First-principles data

cubic Ag3SbO4 (space group P-43n, #218)
functional: PBEsol
cell length a: 6.204 Å
density: 7.083 g cm⁻³
mean nearest-neighbor separation: 2.072 Å
mean bond length at the Ag site for 4-fold coordination: 2.323 Å

monoclinic Ba2N2Br (space group C2/c, #15)
functional: r2SCAN
lowest zone-center optical phonon frequency (negative if imaginary): 57.88 1/cm

hexagonal BaAuGe (space group P-6m2, #187)
functional: PBEsol
conduction-electron mean free path at 300 K: 2.177 nm

tetragonal Rb2K2OBr2 (space group I4/mmm, #139)
functional: r2SCAN
remark: doubtful
m_h* (harmonic average over directions): 1.666 m₀

trigonal SrCdS2O8 (space group P-3m1, #164)
functional: MACE-MPA-0 (machine-learned potential)
incompressibility: 56 GPa

rhombohedral KFe2IO6 (space group R3, #146)
functional: PBEsol
magnetization M: 0.00 μ_B/atom

cubic Rb2NaRhF6 (space group Fm-3m, #225)
functional: PBEsol
remark: without LO-TO splitting
highest-frequency Γ mode without LO–TO splitting: 541 1/cm

B2 nickel monoaluminide (space group Pm-3m, #221)
functional: PBEsol+DMFT
maximum PM-phase persistent d-shell moment: 0.035 μB
highest instantaneous on-site magnetic moment of the d electrons: 0.929 μB
quasiparticle mass enhancement: 1.154